According to DFT-r2SCAN, NiAu (R-3m) has a formation enthalpy of 0.2 eV atom⁻¹.